## amorphous SiO2 (densified), one CO2 molecule
PBE0-D3(BJ) on r2SCAN+rVV10 geometries results
remark: not checked against measurements; the glass is a bond-switching model
solution energy at the lowest site (from the free gas, negative if bound, median over 5 cells): -0.08 eV

## a-In-Ga-O (cation ratio In:Ga = 2:1), O atom (bonded to 3 In and 1 Ga; 3.83 Å from the defect) at interstitial H (charge -1; as H on metal; nearest metals Ga at 1.8 Å, In at 1.8 Å, In at 2.9 Å, Ga at 3.0 Å and Ga at 3.3 Å)
LAK on r2SCAN geometries results
remark: such values missed their lab check; a learned potential made the glass; usually not the lowest form at this charge
quadrupole coupling C_Q of ¹⁷O: -1.35 MHz

## gas-phase electron–SnF3Br collision process yielding the SnF2Br⁺ fragment ion, a neutral F atom and 2 free electrons
r2SCAN-D4//ωB97X-D3(BJ) results
remark: not checked against measurements
thermochemical threshold energy at 0 K: 13.86 eV

## hydroxylated monoclinic HfO2(-111), with 2.3 terminal OH and 2.3 bridging OH per nm², surface Hf atom (bonded to 6 O, and to N of the adsorbate; 1.7 Å below the adsorbate-free surface's top heavy atom; one of 2 alike) beside the adsorbed product of the step O-H* + Hf(NEt2)4 → O-Hf(NEt2)3* + HNEt2, coverage 0.76 per nm²
PBEsol ΔSCF on r2SCAN+rVV10 geometries results
remark: its lab check passed, but had no case like this; its calibration, in a metal, may not carry over; the product may have lower forms; less sure for a transition metal in a compound
core-level Hf 4f7/2 binding energy (from the vacuum level of the adsorbate-free surface, calibrated to one measured line): 20.97 eV

## substitutional Si (Ni site) at the (111) twin boundary of NiSi in the MnP structure, 2.63 at/nm² of solute
LAK + Landauer transport results
remark: the same calculation in r2SCAN missed its lab check on pure metals' clean boundaries; may not be converged
specific resistance added to the clean boundary's: 0.1 fΩ m²
specific resistance: 1.73 fΩ m²
mean electron reflection probability: 51.2 %
Landauer conductance per area: 0.2963 ×10¹⁵ S/m²

## an extra Y atom in hydrogenated amorphous silicon carbonitride (SiCN:H) with 39% H, charge +1, mean over cells
DFT-r2SCAN results
remark: the glass is a bond-switching model
Bader charge of Y (at the start of migration): 2.07 e
net spin moment (at the start of migration): 0 μB
distance from Y to its nearest atom (at the start of migration): 2.11 Å
strain energy of the glass (at the start of migration): 6.02 eV

## a-In-Ga-O (cation ratio In:Ga = 1:1), O atom (bonded to 1 In and 2 Ga; 2.71 Å from the defect) at an O vacancy holding two H (charge 0; as two H on metals; the missing O was bonded to 1 In and 2 Ga; nearest metals Ga at 1.9 Å, Ga at 2.0 Å, In at 2.2 Å, In at 3.5 Å and Ga at 3.7 Å)
LAK on r2SCAN geometries results
remark: such values missed their lab check; a learned potential made the glass
quadrupole coupling C_Q of ¹⁷O: 4.47 MHz

## near-interface Si dangling bond with two C and one N back-bonds at nitrided SiO$_{2}$ on 4H-SiC(11$\bar{2}$0), 0.6 Å into the 4H-SiC from interface 1, total charge 0, reaction: Si-H → bare Si + H on a nearby anion
DFT-r2SCAN results
remark: one path at one site in one model; the products have a lower arrangement; the same calculation in HSE06 missed its lab check
reverse barrier: 0.66 eV
reaction energy (final less initial state): 2.19 eV